Computed values

Compound  Space group  System  Theory  Remark  Result
monoclinic hafnium oxide  -  Mo_i center, net magnetization 1 μB (q = -1), 0 μB (q = -2)  HISS  -  total mass-weighted distortion ΔQ (-1/-2) 6.22 amu^½ Å; maximum atomic displacement between charge states -1 and -2 0.32 Å
silicon-I  -  Ti_i center, net magnetization 2 μB (q = +2), 3 μB (q = +1)  HSE06  this level is far from its measurements  total mass-weighted distortion ΔQ (+2/+1) 0.83 amu^½ Å; maximum atomic displacement between charge states +2 and +1 0.06 Å
wurtzite gallium nitride  #186  Ag_i center, net magnetization 1 μB (q = +2), 0 μB (q = +1)  r2SCAN  one charge would lose its carrier to a band  total mass-weighted distortion ΔQ (+2/+1) 1.96 amu^½ Å; maximum atomic displacement between charge states +2 and +1 0.13 Å
4H-silicon carbide  #186  O_C–V_Si complex, hexagonal C site plus cubic (k) Si site, M(q = -1) = 1 μ_B, M(q = -2) = 0 μ_B  DD-r2SCAN  -  total mass-weighted distortion ΔQ (-1/-2) 0.77 amu^½ Å; maximum atomic displacement between charge states -1 and -2 0.07 Å
β-silicon nitride  -  Bi_Si center, net magnetization 1 μB (q = -2), 0 μB (q = -3)  DD-r2SCAN  it has rearranged away from the named sites  total mass-weighted distortion ΔQ (-2/-3) 4.05 amu^½ Å; maximum atomic displacement between charge states -2 and -3 0.69 Å
alpha-quartz silica  -  Mg_Si–Sn_Si complex, N↑ − N↓ equivalent to 2 μB at q = +2 and 1 μB at q = +1, higher-lying local minimum at q = +1  r2SCAN  it has rearranged away from the named sites; the same atoms are lower as another defect; one charge would lose its carrier to a band  total mass-weighted distortion ΔQ (+2/+1) 2.60 amu^½ Å; maximum atomic displacement between charge states +2 and +1 0.20 Å
baddeleyite (zirconia)  -  F_i center, N↑ − N↓ equivalent to 1 μB at q = 0 and 0 μB at q = -1, higher-lying local minimum at q = -1  HISS  -  total mass-weighted distortion ΔQ (0/-1) 3.45 amu^½ Å; maximum atomic displacement between charge states 0 and -1 0.31 Å